Compound & Symmetry & Case & Method & Result & expt. \\
\hline
Ag2CdSnSe3S & Cm & - & r2SCAN & mass density 5.49 g/cc; crystal binding energy relative to isolated atoms 2.99 eV atom⁻¹ & - \\
tetragonal ordered Hf$_{0.5}$Zr$_{0.5}$O$_{2}$ & P$\bar{4}$m2 & - & r2SCAN & mass density 8.25 g/cc; energy above the convex hull of competing phases 38 meV atom⁻¹; crystal binding energy relative to isolated atoms 7.64 eV atom⁻¹ & - \\
Ba4P2O & Cmce & - & r²SCAN+rVV10 & mass density 4.74 g/cc; energy above the convex hull of competing phases -14 meV atom⁻¹; crystal binding energy relative to isolated atoms 4.41 eV atom⁻¹ & - \\
Sn2SiS6 & Ibam & - & r²SCAN+rVV10 & mass density 3.15 g/cc; energy above the convex hull of competing phases 100 meV atom⁻¹; crystal binding energy relative to isolated atoms 3.85 eV atom⁻¹ & - \\
hexagonal CuInLu & P$\bar{6}$2m & - & r2SCAN & mass density 9.87 g/cc; energy above the convex hull of competing phases -40 meV atom⁻¹; crystal binding energy relative to isolated atoms 4.00 eV atom⁻¹; electronic DOS g(E$_{F}$) 0.32 per eV per atom & - \\
Sc5S7 & C2/m & - & r²SCAN+rVV10 & mass density 3.26 g/cc; energy above the convex hull of competing phases 41 meV atom⁻¹; crystal binding energy relative to isolated atoms 5.74 eV atom⁻¹; electronic DOS g(E$_{F}$) 0.17 per eV per atom & - \\
Ag₂MgSiTe₄ & I4̄ & - & r2SCAN & mass density 5.17 g/cc; energy above the convex hull of competing phases 5 meV atom⁻¹; crystal binding energy relative to isolated atoms 2.99 eV atom⁻¹ & - \\
hexagonal CGaHf$_{2}$ & P6$_{3}$/mmc & - & r2SCAN & mass density 11.24 g/cc; energy above the convex hull of competing phases 20 meV atom⁻¹; crystal binding energy relative to isolated atoms 6.64 eV atom⁻¹; electronic DOS g(E$_{F}$) 0.25 per eV per atom & - \\
orthorhombic Li$_{18}$O$_{36}$ReTa$_{17}$ & Amm2 & - & r2SCAN & mass density 9.63 g/cc; crystal binding energy relative to isolated atoms 6.31 eV atom⁻¹ & - \\
cubic BN$_{3}$Sc$_{3}$Zr & Pm$\bar{3}$m & - & r2SCAN & mass density 4.74 g/cc; energy above the convex hull of competing phases 323 meV atom⁻¹; crystal binding energy relative to isolated atoms 6.31 eV atom⁻¹; electronic DOS g(E$_{F}$) 0.36 per eV per atom & - \\
cubic AlOs & Pm$\bar{3}$m & - & r2SCAN & mass density 13.40 g/cc; energy above the convex hull of competing phases 30 meV atom⁻¹; crystal binding energy relative to isolated atoms 6.30 eV atom⁻¹; electronic DOS g(E$_{F}$) 0.62 per eV per atom & density 13.288 g/cm³ (X-ray) \\
Zn16PO15 & Cm & - & B3LYP & mass density 5.37 g/cc; energy above the convex hull of competing phases 83 meV atom⁻¹ & - \\
orthorhombic Co$_{2}$Hf$_{3}$Si$_{3}$ & Cmcm & - & r2SCAN & mass density 10.20 g/cc; energy above the convex hull of competing phases 11 meV atom⁻¹; crystal binding energy relative to isolated atoms 6.13 eV atom⁻¹; electronic DOS g(E$_{F}$) 0.50 per eV per atom & - \\
tetragonal AlCo$_{2}$Mn & P4/mmm & - & r2SCAN & mass density 7.12 g/cc; energy above the convex hull of competing phases 45 meV atom⁻¹; crystal binding energy relative to isolated atoms 4.39 eV atom⁻¹; electronic DOS g(E$_{F}$) 0.59 per eV per atom & - \\
monoclinic LiO$_{8}$Ti$_{4}$V & C2/m & - & r²SCAN+U & mass density 4.08 g/cc; energy above the convex hull of competing phases 51 meV atom⁻¹ & - \\
hexagonal Ca$_{2}$InN & P6$_{3}$/mmc & - & r2SCAN & mass density 3.77 g/cc; energy above the convex hull of competing phases 61 meV atom⁻¹; crystal binding energy relative to isolated atoms 3.62 eV atom⁻¹; electronic DOS g(E$_{F}$) 0.32 per eV per atom & Ca2InN (orthorhombic): density 3.915 g/cm³ (single crystal, 160 K, X-ray density from lattice parameters) \\
orthorhombic Al$_{3}$NiOs$_{2}$ & Cmmm & - & r2SCAN & mass density 11.07 g/cc; energy above the convex hull of competing phases -1 meV atom⁻¹; crystal binding energy relative to isolated atoms 5.85 eV atom⁻¹; electronic DOS g(E$_{F}$) 0.27 per eV per atom & - \\
monoclinic C$_{2}$FLa$_{2}$ & C2/c & - & r2SCAN & mass density 5.54 g/cc; energy above the convex hull of competing phases 3 meV atom⁻¹; crystal binding energy relative to isolated atoms 6.25 eV atom⁻¹; electronic DOS g(E$_{F}$) 0.23 per eV per atom & - \\
MnAl2 & I4/mmm & no spin & r2SCAN & mass density 4.66 g/cc; crystal binding energy relative to isolated atoms 3.53 eV atom⁻¹; electronic DOS g(E$_{F}$) 2.236 per eV per atom & - \\
YCrB4-type AlB$_{4}$Yb & - & - & r2SCAN & mass density 6.80 g/cc; energy above the convex hull of competing phases -19 meV atom⁻¹; crystal binding energy relative to isolated atoms 5.57 eV atom⁻¹; electronic DOS g(E$_{F}$) 0.31 per eV per atom & - \\
tetragonal Au$_{2}$Y & I4/mmm & - & r²SCAN+rVV10 & mass density 13.02 g/cc; crystal binding energy relative to isolated atoms 4.90 eV atom⁻¹; electronic DOS g(E$_{F}$) 0.341 per eV per atom & - \\
monoclinic CrCu$_{8}$S$_{8}$Se$_{4}$Sn$_{3}$ & Cm & - & r2SCAN & mass density 5.05 g/cc; energy above the convex hull of competing phases 61 meV atom⁻¹; crystal binding energy relative to isolated atoms 3.66 eV atom⁻¹; electronic DOS g(E$_{F}$) 0.14 per eV per atom & - \\
tetragonal Cl$_{2}$Cs$_{2}$F$_{2}$Hg & I4/mmm & - & r²SCAN+rVV10 & mass density 5.10 g/cc; energy above the convex hull of competing phases -24 meV atom⁻¹; crystal binding energy relative to isolated atoms 3.07 eV atom⁻¹ & - \\
tetragonal Na$_{8}$Sr & I4/mmm & - & r2SCAN & mass density 1.25 g/cc; energy above the convex hull of competing phases 23 meV atom⁻¹; crystal binding energy relative to isolated atoms 1.14 eV atom⁻¹; electronic DOS g(E$_{F}$) 0.56 per eV per atom & - \\
monoclinic In$_{3}$N$_{4}$Y & Cm & - & r2SCAN & mass density 6.26 g/cc; energy above the convex hull of competing phases 76 meV atom⁻¹ & - \\
Hf3Se5 & P31m & - & r²SCAN+rVV10 & mass density 7.12 g/cc; energy above the convex hull of competing phases 271 meV atom⁻¹; crystal binding energy relative to isolated atoms 5.43 eV atom⁻¹; electronic DOS g(E$_{F}$) 0.44 per eV per atom & - \\
monoclinic Au$_{2}$F$_{8}$Mg & P2$_{1}$/c & - & r²SCAN+rVV10 & mass density 6.47 g/cc; energy above the convex hull of competing phases -37 meV atom⁻¹; crystal binding energy relative to isolated atoms 3.43 eV atom⁻¹ & - \\
V72SnGe23N24 & Fmm2 & - & r2SCAN & mass density 6.77 g/cc; energy above the convex hull of competing phases 20 meV atom⁻¹; crystal binding energy relative to isolated atoms 5.33 eV atom⁻¹; electronic DOS g(E$_{F}$) 0.59 per eV per atom & - \\
Ag$_{5}$Li$_{8}$ γ-brass & - & - & r2SCAN & mass density 4.58 g/cc; energy above the convex hull of competing phases -6 meV atom⁻¹; crystal binding energy relative to isolated atoms 2.23 eV atom⁻¹; electronic DOS g(E$_{F}$) 0.26 per eV per atom & - \\
monoclinic AlAs$_{16}$Mg$_{7}$Zn$_{16}$ & C2/m & - & B3LYP & mass density 5.04 g/cc; energy above the convex hull of competing phases 87 meV atom⁻¹ & - \\
Ca2Co2I & P63/mmc & - & r2SCAN & mass density 4.48 g/cc; energy above the convex hull of competing phases 52 meV atom⁻¹; crystal binding energy relative to isolated atoms 3.48 eV atom⁻¹; electronic DOS g(E$_{F}$) 0.30 per eV per atom & - \\
monoclinic Fe$_{4}$Ga$_{2}$O$_{9}$ & Cc & - & r²SCAN+U & mass density 5.61 g/cc; energy above the convex hull of competing phases 25 meV atom⁻¹ & - \\